First-principles data

r2SCAN+rVV10 predicts that the reaction Zr-O + H2 → Zr-H + H-O of one molecule with one Zr-O bond in amorphous ZrO2 (at one 2.12 Å bond picked as typical, with the attacked Zr bonded to 7 O, and the leaving O to 3 Zr at angles of 107° and 108° to the bond, in the product) (remark: a learned potential made the glass; other bonds change too; the attacked bond doesn't fully break) has a d(Zr–O) between the attacked and leaving atoms of 2.37 Å, an interatomic distance from the attacked Zr center to the attacking H of the reacting molecule of 1.98 Å, an attacking hydrogen–transferred hydrogen separation of 3.11 Å and an interatomic distance between the departing O and the migrating H of 0.98 Å.
HISS predicts that As on Si's site next to a vacancy of O in α-quartz SiO2 [P3221] (net spin 1 μB at charge +2 and 0 μB at charge +1, in a metastable form at charge +1) (remark: it has rearranged away from the named sites; an unsure charge correction; such values missed their lab check) has a spectral width of the emission at T = 0 K (e⁻ capture, initial q = +2) of 0.68 eV.
detailed balance with unit sticking on rev-vdW-DF2 predicts that CH3NH2 adsorbed on the nitrogen-terminated (10-11) face of epsilon-phase TaN (remark: this method missed its lab check on binding energies) has a base-10 logarithm of the desorption rate constant in s⁻¹ at 200 °C of -2.6, a base-10 logarithm of the desorption rate constant in s⁻¹ at 300 °C of 0.7 and a base-10 logarithm of the desorption rate constant in s⁻¹ at 400 °C of 3.0.
r2SCAN on r2SCAN+rVV10 geometries gives an N atom (in C6H15NSi; bonded to 2 C and Si, and to W of the surface) of reacted SiH3(NiPr2) (split into C6H16NSi (on W) and H (on W)) on bare (110)-oriented tungsten surface (adsorbed at an areal density of 0.88/nm²) (remark: other products may be lower) a Bader charge on N in the ground state of -1.42 e, a QTAIM charge of N in the presence of the core hole, including the hole's charge of -1.28 e and a ΔN_Bader of the adsorbate (core-hole state minus ground state, overestimates charge transfer) of 0.66.
harmonic transition-state theory on optB88-vdW//rev-vdW-DF2 predicts that the reaction MoOCl4* → MoOCl3* + Cl* on Mo(321) precovered with 10.8 H per nm² (1.11 nm² cell) (remark: the same calculation in rev-vdW-DF2 missed its lab check on clean surfaces' barriers; may be too fast, as any rise to the separated fragments isn't counted) has a log10(s_r) at 300 °C, with s_r the reactive sticking coefficient without blocking by the layer of 0.0.
PBEsol on HSE06 geometries gives a substitutional chlorine impurity (Cl_C) in carbon (C) [#227] (charge -1, spin 1, about C2v symmetry, nucleus: Cl with 4 C at 1.73 to 2.08 Å, part of the defect, 2.08 Å from the atom with the most spin) (remark: the isotropic part lacks core polarization; in a test radical the isotropic part was over 25% off the all-electron value) an a_iso(³⁵Cl) of 225 MHz and an anisotropic ³⁵Cl hyperfine parameter b (A∥ = a + 2b) of -16.8 MHz.
r2SCAN+rVV10 predicts that the reaction Si-N + HBr → Si-Br + H-N of one molecule with one Si-N bond in Si36N22C28H54 model of a-SiCN:H at 39 at% H (at one 1.77 Å bond picked for a low transition state, with the attacked Si bonded to 1 H, 1 N and 2 C, and the leaving N to 1 H and 2 Si at angles of 114° and 121° to the bond, with the molecule beside it, before it reacts) (remark: the glass is a bond-switching model) has a Bader effective charge of the Si being attacked of 2.83 e, a Bader charge of the leaving nitrogen of -1.95 e, a Bader charge of the bromine from the molecule of -0.14 e and a net Bader charge on the transferring H of 0.15 e.
r2SCAN predicts that an O atom (bonded to 4 Zn; 2.65 Å from the defect) at interstitial H (charge +1; as a hydroxyl; nearest metals Zn at 2.3 Å, Zn at 2.4 Å, Zn at 2.4 Å, Zn at 2.6 Å and Zn at 2.6 Å) in amorphous oxide of In and Zn in the atomic ratio 1:3 (remark: not checked against measurements; a learned potential made the glass; without the cell's charged background, about 0.2 eV higher per unit of positive charge; with the core hole its sign may differ) has an initial-state contribution to the O 1s binding energy shift from the average over O atoms in the defect-free film of 0.03 eV and a defect-induced initial-state shift in the O 1s binding energy of the same atom of 0.04 eV.
r2SCAN+rVV10 predicts that Zn/Ti co-substituted wurtzite AlN with cation-site fractions of 8.33% Zn and 8.33% Ti ((0001) film, +2% biaxial strain, one Al40Zn4Ti4N48 SQS) has a ρ of 3.500 g cm⁻³, an effective polar phonon frequency perpendicular to c of 613 cm⁻¹ and an effective frequency of polar phonons polarized along c of 522 cm⁻¹.
r2SCAN gives a silicon-on-oxygen substitution (Si_O) in o-hafnium oxide [#29] (at the 4a Wyckoff position with 3 Hf + 1 O neighbours, average distance 2.21 Å) a silicon Bader net charge at a total defect charge of +6 of 3.32 e, a silicon Bader net charge at a total defect charge of +2 of 0.71 e, a silicon Bader net charge at a total defect charge of +1 of 0.33 e, a silicon Bader net charge at a total defect charge of 0 of -0.30 e and a silicon Bader net charge at a total defect charge of -2 of -1.25 e.
RPBE on rescaled r2SCAN geometries predicts that a free-standing 0.71 nm thick (110) film of CuAl2 [I4/mcm] (7 atomic layers, both faces Al-terminated and cut 0.77 Å above the next Cu layer, 300 K, current along [001]) (remark: not checked against measurements) has a ballistic conductance divided by width (G_b/W) of 9.05 G₀/nm, an area-specific ballistic conductance G_bal/A of 0.973 ×10¹⁵ S/m², a ballistic G/A as a fraction of the bulk value of 0.862 and a conductivity relative to bulk at the same constant relaxation time of 0.699.
transition-state theory on r2SCAN+rVV10 (no better than guessing on published processes) predicts that the initial uptake of (cyclopentadienyl)tris(dimethylamido)hafnium after the inhibitor pyridine (100 Pa; a layer with a one-molecule gap in each cell wherever it stays) on clean (111) surface of copper in comparison with amorphous SiO2 bearing 4.1 OH per square nanometer (p_precursor = 10 Pa) (remark: this method missed its lab check on sticking probabilities; first steps on ideal surfaces, not a film's selectivity; one patch of a glass that a learned potential made; the slab has a lower form; this approach missed its lab check on selectivity; uptake on Cu(111) is rough) has a log10 of the uptake rate ratio of Cu(111) to SiO2 at 150 °C of -13.5, a log10 of the uptake rate ratio of Cu(111) to SiO2 at 250 °C of -12.1 and a log10 of the uptake rate ratio of Cu(111) to SiO2 at 350 °C of -0.8.
ωB97M-V//ωB97X-D3(BJ) predicts that gas-phase fragmentation of the RhH(OAc)2⁻ anion to RhH(OAc)⁻ and neutral OAc (remark: not checked against measurements) has a ΔE_diss(0 K) of 4.00 eV.
r2SCAN-D4//rev-vdW-DF2 predicts that the sublimation 1/2 Au2(C10H17N2)2(s) → AuC10H17N2(g) (C10H17N2 has SMILES CC1(C)CC2CC(C)(C)[N-]C2=N1) (4-formula-unit primitive cell of the Pbca molecular solid) (remark: the same calculation in rev-vdW-DF2 missed its lab check on differences between like compounds) has a magnitude of the static lattice energy (vibrations neglected) of 356.4 kJ mol⁻¹ and a Δ_subH at 298 K (approximated by static Δ_subE − 2RT) of 351.4 kJ mol⁻¹.
HSE06 on r2SCAN geometries predicts that the O atom (of those within 4 Å) whose 1s level changes most at an O vacancy holding one H (charge +1) in low-density a-InGaZnO4 model with ρ = 5.53 g·cm⁻³ (remark: such values missed their lab check; a learned potential made the glass; some sites aren't minima in HSE06; some sites include a lasting rearrangement of the glass) has a ¹⁷O NMR quadrupolar coupling magnitude abs(C_Q), averaged over 24 sites of 4.02 MHz, a minimum magnitude of the ¹⁷O quadrupolar coupling constant C_Q over 24 sites of 1.03 MHz, a ¹⁷O C_Q magnitude (max of 24 sites) of 6.76 MHz, a SD (1σ) of abs(C_Q) for ¹⁷O over 24 sites of 1.40 MHz, an absolute value of C_Q(¹⁷O), averaged over the 4 sites with 3 In + 1 Zn coordination of 3.39 MHz and a size of the quadrupole coupling C_Q of ¹⁷O (mean over the 5 sites where it's bonded to 1 In, 1 Ga and 1 Zn) of 5.07 MHz.
PBE0-D3(BJ) predicts that the gas-phase reaction SnH3I → SnH2 + HI has a magnitude of the imaginary vibrational frequency at the first-order saddle point of 395 cm⁻¹, a Sn-H distance of the breaking bond at the TS of 1.883 Å, a Sn-I distance of the breaking bond at the TS of 3.100 Å and an internuclear distance of the partially formed I-H bond in the activated complex of 1.887 Å.
ωB97M-V//ωB97X-D3(BJ) predicts that gaseous MoF2Cl4 (name: tetrachlorodifluoromolybdenum) has a Mo 4d character of the excess-electron orbital in the relaxed anion of 57 %, a Cl 3p character of the excess-electron orbital in the relaxed anion of 40 % and a √⟨r²⟩ of the excess-electron orbital at the anion's equilibrium structure of 1.8 Å.
transition-state theory on r2SCAN+rVV10 predicts that the reaction Si-N + HF → Si-F + H-N of one molecule with one Si-N bond in vitreous Si2N2O (a single 1.75 Å bond taken as typical, Si under attack has 1 Si–O and 3 Si–N bonds, leaving N bridges 3 Si with angles of 87° and 134° to the attacked bond) (remark: not checked against measurements; a learned potential made the glass; other bonds change too; the highest of 3 saddles; no tunnelling or back reaction) has a log₁₀ A (pre-exponential factor A in s⁻¹, with zero-point correction, 25 °C) of 13.3, a log10 of the first-order rate constant in s⁻¹ at 400 °C for a molecule adjacent to the bond of -2.9, a decadic logarithm of the rate in s⁻¹, normalised per bond, with the dissolved molecules in equilibrium with 1 bar of gas at 400 °C of -5.6, a log₁₀ A (pre-exponential factor A in s⁻¹, with zero-point correction, 400 °C) of 12.5, a log10 of the first-order rate constant in s⁻¹ at 900 °C for a molecule adjacent to the bond of 3.3 and a decadic logarithm of the rate in s⁻¹, normalised per bond, with the dissolved molecules in equilibrium with 1 bar of gas at 900 °C of -0.9.
ωB97M-V//r2SCAN+rVV10 gives trimethylaluminium adsorbed on amorphous Si3N4, surface groups: 4.3 NH2/nm² + 4.3 NH/nm² (cell footprint 1.16 nm²) (remark: not checked against measurements; one patch of a glass that a learned potential made; the slab has a lower form) an adsorption energy for molecular (undissociated) adsorption, negative if favourable of -1.66 eV.
PBEsol + Kubo-Greenwood gives random substitution of nitrogen by hydrogen in hafnium nitride (HfN) [#225] (12.0 defects per 100 lattice sites, i.e. 24% of the N sublattice, static lattice, directionally averaged) (remark: not checked against measurements) a ρ_0 of 150 μΩ cm and a concentration-normalised residual resistivity of the defects of 12 μΩ cm per % of sites.
HSE06 gives Co on W's site beside an adatom of H in free-standing monolayer 2H-WS2 (remark: such sites, shapes and spins missed their lab check) a nearest-neighbour Co–S distance in charge state -1 of 2.20 Å, a net atomic charge of Co from Bader analysis, charge state -1 of 0.58 e, a nearest-neighbour H–S distance in charge state -1 of 1.35 Å, a height of the H atom above the outermost atomic plane (q = -1) of 1.11 Å, a net atomic charge of H from Bader analysis, charge state -1 of -0.02 e and a total spin moment, charge state -2 of 0.0 Bohr magnetons.
a collision-limit estimate on CCSD(T)//PBE0-D3(BJ) gives the gas-phase reaction HfF4(C2H4) → HfF4 + C2H4 (remark: not checked against measurements) a log10 of the upper-bound first-order rate constant (s⁻¹) in the high-pressure limit at 200 °C of 13.0.
ωB97M-V/SMD//B3LYP-D4 with no outer waters predicts that [Cr(H2O)6]³⁺(aq) + Cl⁻(aq) ⇌ [CrCl(H2O)5]²⁺(aq) + H2O (remark: this method missed its lab check; the method's mean absolute error on like measurements is 8.1 log units) has a common logarithm of the equilibrium binding constant at 25 °C of 11.4 and a standard reaction Gibbs energy at 25 °C of -65.0 kJ mol⁻¹.
scalar-relativistic r2SCAN gives a two-atom system of uncharged Ca and Nb in free space (state: lowest found, energy reference: free atoms) (remark: not checked against measurements) a potential energy of interaction with the atoms 0.25 Å apart of 8723.7 eV, a potential energy of interaction with the atoms 0.3 Å apart of 5767.9 eV, a potential energy of interaction with the atoms 0.35 Å apart of 3998.0 eV, a potential energy of interaction with the atoms 0.4 Å apart of 2759.3 eV, a potential energy of interaction with the atoms 0.45 Å apart of 1970.1 eV and a potential energy of interaction with the atoms 0.5 Å apart of 1453.2 eV.
HSE06 on r2SCAN geometries gives an H atom (neighbours Ga at 1.69 Å (which has 4 O), In at 2.23 Å (4 O); nearest O at 2.56 and 2.69 Å) at an O vacancy holding one H (charge 0; as H on metal; the missing O was bonded to 2 In, 1 Ga and 1 Zn; nearest metals In at 1.7 Å, Zn at 1.9 Å, Ga at 2.5 Å, In at 2.7 Å and Zn at 3.9 Å) in amorphous mixed oxide of indium, gallium and zinc in the atomic proportions 1:2:1 (remark: a learned potential made the glass; this form is never the stable one in HSE06) a s-orbital spin population in the atom's PAW sphere of 0.035 electrons.
ωB97M-V//r2SCAN+rVV10 gives the reaction Al* + 3 F* + 2 Sn(acac)2(g) → Al vacancy + AlF(acac)2(g) + 2 SnF(acac)(g) at a top Al atom (originally bonded to 3 O and 3 F) on α-Al2O3(0001) slab with a fluorinated surface holding 15.3 F per nm² (simulation cell with a 1.37 nm² cross-section parallel to the surface) (remark: r2SCAN+rVV10 missed its lab check on which materials etch) an overall reaction energy per atom removed of 3.19 eV.
B2GP-PLYP-D3(BJ)//ωB97X-D3(BJ) gives the gas-phase dissociation MeCH=NH → CH3CHN + H (parent molecule: ethanimine) (remark: not checked against measurements) a bond dissociation energy at 0 K of 3.74 eV.
r2SCAN predicts that a-In-Ga-Zn-O (In:Ga:Zn = 2:2:1) containing an H_i defect (168-atom supercell, sample 1) (remark: a learned potential made the glass; not checked against measurements) has an average site energy over all O sites, referenced to the lowest-energy configuration found, q = +1 of 0.80 eV and a standard deviation of the O-site energies, all sites, +1 charge state of 0.39 eV.
PBE0-D3(BJ)//ωB97X-D3(BJ) predicts that the gas-phase dissociative ionization e⁻ + Ru(allyl)I → Ru(allyl) + I⁺ + 2 e⁻ (remark: not checked against measurements; includes a large, rough spin-orbit shift) has a 0 K thermochemical threshold energy of 13.47 eV.
HSE06 on r2SCAN geometries predicts that an In atom (bonded to 6 O; 2.75 Å from the defect) at interstitial H (charge +1; as a hydroxyl; nearest metals In at 2.5 Å, In at 2.6 Å, Ga at 2.6 Å, In at 2.6 Å and In at 2.7 Å) in amorphous oxide of In and Ga in the atomic ratio 2:1 (remark: such values missed their lab check, which had only other elements; a learned potential made the glass) has a ¹¹⁵In nuclear quadrupole coupling constant (C_Q) of -57 MHz.
r2SCAN+rVV10 gives the reaction Y* + 3 F* + 2 Al(CH3)3(g) → Y vacancy + YF(CH3)2(g) + 2 AlF(CH3)2(g) at a top Y atom (originally bonded to 8 F) on YF3(010) (1.66 nm² cell) (remark: this method missed its lab check on which materials etch) an overall reaction energy per atom removed of 7.72 eV.
LC-ωPBE-D3(BJ)/SMD//B3LYP-D4 predicts that silicon–carbon bond scission by the OH⁻ ion in water for SiC or SiCO modeled as the cluster Si(CH2SiH3)2F-CH2SiH3 (extra explicit waters: 3, etchant: 1 M, mechanism: associative) (remark: this method missed its lab check) has a Gibbs free energy barrier at 25 °C (largest rise from the reactants or any preceding minimum) of 119.8 kJ mol⁻¹ and a per-bond log10 TST rate (rate in s⁻¹) for 1 M etchant at T = 25 °C of -8.2.